[r2SCAN+rVV10//rev-vdW-DF2] acetylacetone (Hacac) adsorbed on the Rh(211) surface, Hacac: acetylacetone (enol) (remark: the same calculation in rev-vdW-DF2 missed its lab check; the slab's lower magnetic state isn't used): adsorption energy, with more negative values meaning stronger binding = -2.43 eV, energy of formation from CH4(g), H2O(g) and H2(g) = 3.59 eV
[RPBE-D3//r2SCAN+rVV10] SiMe4 adsorbed on bare monoclinic ZrO2(-111), molecularly adsorbed at 0.75 per nm² (remark: not checked against measurements): E_ad (negative values indicate attraction to the surface) = -0.58 eV
[r2SCAN+rVV10] CF4 adsorbate on non-crystalline Al2O3 with an areal density of 7.2 OH groups per nm², molecularly adsorbed at 0.90 per nm² (remark: not checked against measurements; one small patch, and a learned potential made the glass; the surface is metastable, as it has a lower form; a bond of the surface opens): E_ad (negative values indicate attraction to the surface) = -0.41 eV
[rev-vdW-DF2] N2H4 adsorbed on the Mo(110) surface precovered with 10.7 × 10^14 O atoms/cm², slab cell with a surface area of 1.12 nm² (remark: this method missed its lab check on clean surfaces; the layer has a lower arrangement that the search missed): adsorption energy, with more negative values meaning stronger binding = -1.96 eV, change in adsorbate binding energy from the clean surface (positive = weakened, negative = strengthened) = -0.23 eV
[RPBE-D3//r2SCAN+rVV10] SiH2Cl2 adsorbed on OH-terminated 4H-SiC(0001), with one OH on each top Si atom, molecularly adsorbed at 1.02 per nm² (remark: not checked against measurements; an idealized termination): E_ad (negative values indicate attraction to the surface) = -0.30 eV
[HSE06-D3//r2SCAN+rVV10] H2S adsorbed on AlN(0001) with NH2 on 3/4 of the top Al atoms and NH3 on the remaining 1/4, molecularly adsorbed at 1.00 per nm² (remark: not checked against measurements; the slab has an unscreened polarization field): E_ad (negative values indicate attraction to the surface) = -0.29 eV
[RPA@PBEsol//r2SCAN+rVV10] RuCp2 adsorbed on Ru(0001), with a full layer of H in fcc hollows, molecularly adsorbed at 0.99 per nm² (remark: not checked against measurements): E_ad (negative values indicate attraction to the surface) = -0.47 eV
[ωB97M-V//r2SCAN+rVV10] SiCl4 adsorbed on bare Si0.5Ge0.5(100), with buckled dimers (p(2×2)), coverage 0.82 per nm², intact (remark: the same calculation in r2SCAN+rVV10 missed its lab check; one random arrangement of the alloy; at best metastable, as a reacted form is lower in r2SCAN+rVV10): E_ad (negative values indicate attraction to the surface) = -0.58 eV
[rev-vdW-DF2//r2SCAN+rVV10] EtNH2 adsorbed on α-quartz SiO2(0001) with 9.7 geminal silanols per nm², coverage 0.70 per nm², intact (remark: the same calculation in r2SCAN+rVV10 missed its lab check): E_ad (negative values indicate attraction to the surface) = -0.77 eV
[RPBE//rev-vdW-DF2] Al(CH3)ClF adsorbed on Al-terminated RuAl(100) (remark: the same calculation in rev-vdW-DF2 missed its lab check): adsorption energy, with more negative values meaning stronger binding = -1.56 eV, reaction energy of formation from solid aluminum and the gases CH4, HCl, HF and H2 = -3.21 eV
[rev-vdW-DF2] SiI3OC(CH3)(CHC(CH3)(O))/IrSi(011) (Si-terminated, cell axes b < a < c) (remark: this method missed its lab check; a lower, chelated state may have been missed): adsorption energy, with more negative values meaning stronger binding = -2.54 eV, E_form relative to CH4, H2O, SiH4, HI and H2 gases = 0.37 eV
[rev-vdW-DF2] MoO2I adsorbed on Si-terminated Mo5Si3(110) (remark: this method missed its lab check): adsorption energy, with more negative values meaning stronger binding = -4.57 eV, formation energy ΔE_f with respect to solid molybdenum and gaseous HI, H2O and H2 = -2.82 eV
[HSE06-D3//r2SCAN+rVV10] Ta(NMe2)5 adsorbed on Si(100)-(2×1), with one H on each dimer atom, molecularly adsorbed at 0.85 per nm² (remark: not checked against measurements): E_ad (negative values indicate attraction to the surface) = -0.95 eV
[r2SCAN+rVV10] EtOH adsorbed on bare InP(110), molecularly adsorbed at 0.68 per nm² (remark: this method missed its lab check): E_ad (negative values indicate attraction to the surface) = -1.09 eV
[HSE06-D3//r2SCAN+rVV10] ZrCl4 adsorbed on hydroxylated wurtzite ZnO(10-10), with 3.0 terminal OH, 3.0 bridging OH and 3.0 H2O per nm², molecularly adsorbed at 0.75 per nm² (remark: not checked against measurements; a bond of the surface opens): E_ad (negative values indicate attraction to the surface) = -2.41 eV
[rev-vdW-DF2//r2SCAN+rVV10] SiH4 adsorbed on an amorphous Si3N4 surface carrying 4.3 F and 4.3 NH per nm², molecularly adsorbed at 0.86 per nm² (remark: not checked against measurements; one small patch, and a learned potential made the glass; the surface is metastable, as it has a lower form): E_ad (negative values indicate attraction to the surface) = -0.27 eV
[RPBE//rev-vdW-DF2] AlCl3 adsorbate on the NiAl(110) slab with mixed Al–Ni termination and a pre-existing Al adlayer of 12.8 atoms/nm², slab cell with a surface area of 0.94 nm² (remark: the same calculation in rev-vdW-DF2 missed its lab check on clean surfaces): adsorption energy, with more negative values meaning stronger binding = -0.95 eV, change in adsorbate binding energy from the clean surface (positive = weakened, negative = strengthened) = -0.17 eV
[r2SCAN+rVV10//rev-vdW-DF2] AlCl2I adsorbed on Al-terminated Al3Ti(110) (remark: the same calculation in rev-vdW-DF2 missed its lab check): adsorption energy, with more negative values meaning stronger binding = -2.26 eV, formation energy ΔE_f with respect to solid aluminum and gaseous HCl, HI and H2 = -5.28 eV
[r2SCAN+rVV10] SiHMe3 adsorbed on W(110), with half a layer of O in threefold hollows (2×1), coverage 0.88 per nm², intact (remark: not checked against measurements): E_ad (negative values indicate attraction to the surface) = -0.91 eV
[r2SCAN+rVV10//rev-vdW-DF2] SiCl2F2 adsorbed on Si-terminated NbSi2(10-12) (remark: the same calculation in rev-vdW-DF2 missed its lab check): adsorption energy, with more negative values meaning stronger binding = -0.34 eV, ΔE_form (ref. HF(g), SiH4(g), HCl(g), H2(g)) = -4.76 eV
[r2SCAN+rVV10//rev-vdW-DF2] HF adsorbed on Ir(211) (remark: the same calculation in rev-vdW-DF2 missed its lab check): adsorption energy, with more negative values meaning stronger binding = -0.39 eV
[RPBE-D3//r2SCAN+rVV10] iPrOH adsorbed on bare rutile SnO2(110), molecularly adsorbed at 0.78 per nm² (remark: depends on the slab's thickness): E_ad (negative values indicate attraction to the surface) = -1.58 eV
[RPBE//rev-vdW-DF2] CH3CH2CH3 adsorbed on the Co/Si-terminated CoSi(100) surface (remark: the same calculation in rev-vdW-DF2 missed its lab check): adsorption energy, with more negative values meaning stronger binding = 0.13 eV, ΔE_form (ref. CH4(g) and H2(g)) = 1.73 eV
[rev-vdW-DF2] OH/Ni(111), clean surface, molecularly adsorbed at 1.20 per nm² (remark: the same calculation in r2SCAN+rVV10 missed its lab check): E_ad (negative values indicate attraction to the surface) = -3.46 eV
[rev-vdW-DF2//r2SCAN+rVV10] AlMe2Cl adsorbed on fluorinated bixbyite Y2O3(111), with 3.1 bridging F per nm², coverage 0.52 per nm², intact (remark: not checked against measurements; counts from the monomer, though the vapour can be largely dimers): E_ad (negative values indicate attraction to the surface) = -2.64 eV
[r2SCAN+rVV10//rev-vdW-DF2] Si2Cl6 adsorbed on Co/Si-terminated CoSi2(110) (remark: the same calculation in rev-vdW-DF2 missed its lab check): adsorption energy, with more negative values meaning stronger binding = -0.68 eV, energy of formation from HCl(g), SiH4(g) and H2(g) = -5.60 eV
[RPBE//rev-vdW-DF2] Br* on N-precovered, Al/Sc-terminated Al3Sc(111) (12.1 N/nm²), slab cell with a surface area of 1.16 nm² (remark: the same calculation in rev-vdW-DF2 missed its lab check on clean surfaces; the surface itself rearranges; the layer rearranges into a lower form than its reference; an adsorbed state may be short-lived; the layer has a lower arrangement that the search missed; may include a further rebuilding of the surface): adsorption energy, with more negative values meaning stronger binding = -3.76 eV, change in adsorbate binding energy from the clean surface (positive = weakened, negative = strengthened) = -0.73 eV
[r2SCAN+rVV10//rev-vdW-DF2] H2O(ads) on the mixed Sc–Si termination of ScSi(010) (unit cell edges c < a < b) (remark: the same calculation in rev-vdW-DF2 missed its lab check): adsorption energy, with more negative values meaning stronger binding = -0.93 eV
[rev-vdW-DF2] HNMe2 adsorbed on bare TiN(100), coverage 0.86 per nm², intact (remark: the same calculation in r2SCAN+rVV10 missed its lab check): E_ad (negative values indicate attraction to the surface) = -1.03 eV
[rev-vdW-DF2] SiHCl3 adsorbed on Si-terminated NiSi2(111) (remark: this method missed its lab check): adsorption energy, with more negative values meaning stronger binding = -0.39 eV, energy of formation from HCl(g), SiH4(g) and H2(g) = -2.81 eV
[rev-vdW-DF2] atomic Cl adsorbate/HfN(100) (mixed Hf/N termination) (remark: this method missed its lab check; the program warned about an electronic state): adsorption energy, with more negative values meaning stronger binding = -4.76 eV, ΔE_form (ref. HCl(g) and H2(g)) = -2.48 eV
[RPBE//rev-vdW-DF2] SiO adsorbed on CsCl-type RuSi(110) with Ru/Si termination (remark: the same calculation in rev-vdW-DF2 missed its lab check; a pose that displaces a surface atom is lower): adsorption energy, with more negative values meaning stronger binding = -1.61 eV, energy of formation from H2O(g), SiH4(g) and H2(g) = -0.26 eV